Computed values

Calculations on Ge2Ir4O3 [P-1] with r2SCAN yield a density of 12.11 g/cm³, an energy above competing phases of 326 meV/atom, a cohesive energy of 5.60 eV/atom and a states at Fermi level of 0.36 per eV per atom.
Calculations on KSi25P5 [Imm2] with r²SCAN+rVV10 yield a density of 2.35 g/cm³, an energy above competing phases of 54 meV/atom and a cohesive energy of 4.55 eV/atom.